Calculated properties

DFT-PBE gives CdIn<sub>2</sub>Ge<sub>2</sub> (I4<sub>1</sub>/amd) a volume of 25.6 Å³ per atom.

DFT (LDA) gives Cu<sub>3</sub>Zn<sub>3</sub>OS<sub>5</sub> (P3m1) a volume of 16.0 Å³ per atom.